beta-Ti3Au [Pm-3n], point defect Ti_Au^0, Ti-rich limit, 32-atom supercell by MACE-MPA-0 (machine-learned potential) => energy of formation 0.43 eV
calcite-type magnesium carbonate, point defect C_i^0, 30-atom cell, μi = μi(pure element) by r²SCAN (remark: doubtful: it includes the strain energy of another functional's geometry) => energy of formation 5.76 eV